Computed values

- α-cristobalite SiO₂(101) surface with 4.9 single silanol groups per nm², band of the O-H stretch of weakly hydrogen-bonded OH bonded to Si (the lower in wavenumber of 2 such; 2 modes per cell) at the reacting site before the step O-HfCl3* + Me2NNH2 → O-HfCl2(NHNMe2)* + HCl (earlier: HfCl4 binds at O-H and loses Cl as HCl), cell area 1.6 nm²: DFT (PBEsol) (remark: not checked against measurements; rough, from few k-points) infrared intensity (per cell, summed over both in-plane directions) 990 km/mol